Computed values

WC run on Na2SrSeS [P-3m1], 2 + 2 superlattice finished: directional harmonic mean hole mass ⟨1/mh*⟩⁻¹ = 0.702 m₀